First-principles data

formula & symmetry & method & remark & result \\
\hline
ZnTiB2O6 & C2/c & DFT (r2SCAN) & the crystal is unstable & negative of the energy of reaction with solid silicon 3.39 eV per Si atom \\
Ca2ScNbO6 & P21/c & DFT (r2SCAN) & - & negative of the energy of reaction with solid silicon 1.30 eV per Si atom; first-step mass gain due to Si uptake 16.5 % \\
La2ZnTiO6 & P21/c & DFT (r2SCAN) & - & negative of the energy of reaction with solid silicon 3.42 eV per Si atom; first-step mass gain due to Si uptake 2.9 % \\
layered perovskite Sr$_{2}$Nb$_{2}$O$_{7}$ & Cmc2$_{1}$ & DFT (r2SCAN) & - & negative of the energy of reaction with solid silicon 1.37 eV per Si atom; first-step mass gain due to Si uptake 5.9 % \\
GdTaO4 & P2/c & DFT (r2SCAN) & - & negative of the energy of reaction with solid silicon 0.65 eV per Si atom; first-step mass gain due to Si uptake 12.9 % \\
rhombohedral BaTiO$_{3}$ & R3m & DFT (r2SCAN) & - & negative of the energy of reaction with solid silicon 0.38 eV per Si atom; first-step mass gain due to Si uptake 18.1 % \\
cubic Ra$_{2}$LuNbO$_{6}$ & Fm$\bar{3}$m & DFT (r2SCAN) & - & negative of the energy of reaction with solid silicon 1.10 eV per Si atom; first-step mass gain due to Si uptake 6.4 % \\
orthorhombic BaTi$_{4}$O$_{9}$ & Pmmn & DFT (r2SCAN) & the crystal is unstable & negative of the energy of reaction with solid silicon 1.14 eV per Si atom \\